Calculations on the gas-phase ligand exchange CrO2Cl2 + Al(N(CH3)2)3 → CrO2(N(CH3)2)Cl + Al(N(CH3)2)2Cl with ωB97X-D3(BJ) yield a Cr–Cl bond distance (reacting bond, first reactant) of 2.11 Å, a Mayer bond index for the Cr-Cl bond that reacts in the first reactant of 1.05, an atomic charge of Cr in the first reactant from Hirshfeld population analysis of 0.70 e, a separation between the Al and N atoms of the second reactant's reacting bond of 1.78 Å, a Mayer bond order of the reacting Al-N bond in the second reactant of 1.11 and an Al Hirshfeld charge (reactant 2) of 0.58 e. Calculations on CrO2Cl2 + SiH3 → CrO2Cl + SiH3Cl (abstraction, gas phase) with ωB97X-D3(BJ) yield a Cr–Cl bond distance (reacting bond, first reactant) of 2.11 Å, a Mayer bond index for the Cr-Cl bond that reacts in the first reactant of 1.05 and an atomic charge of Cr in the first reactant from Hirshfeld population analysis of 0.70 e.